Computed values

| crystal | symmetry | system | functional | remark | computed band gap [eV] | lab value |
|---|---|---|---|---|---|---|
| C6H10Cl4N4Pt | P-1 | - | RS-DDH | - | 5.35 | - |
| HfCa3Sr3O8 | C2/m | - | B1WC | - | 5.30 | - |
| WRh2 | I4/mmm | - | HSE06 | - | 0.00 | - |
| Cd2Pd4Mg3 | P-3m1 | same cell size and shape as Mg3Pd4In2 | HSE06 | - | 0.00 | - |
| Mg2Pb2SSe3 | P4mm | (110) biaxial strain, ε = -1.5% | HSE06 | - | 1.51 | - |
| Cu2PbSr3O6 | P-1 | P-1-type order, 39% pairs of dissimilar atoms | HSE06 | doubtful: this method may have relaxed the cell to another structure than the given one | 0.85 | - |
| Nb2VN3 | R32 | - | MS2 | - | 0.00 | - |
| Cr2Al2C3 | C2/m | - | PBEsol | - | 0.00 | - |
| PbZr3C | Cmcm | - | r2SCAN | - | 0.00 | - |
| Ca3SeO6 | R-3 | - | DD-r²SCANH | - | 6.31 | - |
| PbP | R-3m | - | sX-LDA | - | 0.00 | - |
| Al2GeTe | I-42d | at 4 GPa | evGW0@PBEsol | - | 1.48 | - |
| Pd3Co2In2 | C2/m | +3% biaxial strain in the (100) plane, other dimensions held | PBEsol+DMFT | - | 0.00 | - |
| GaW3C2 | P63/mmc | (0001) biaxial strain, ε = -2.4% | SCAN | - | 0.00 | - |
| PdPt3In4 | Im-3m | -0.75% uniaxial strain along [110] | HSE06 | - | 0.00 | - |
| anatase TiO2 | I41/amd | - | GFN1-xTB (tight binding) | - | 1.72 | band gap = 3.2 eV (anatase, bulk value) |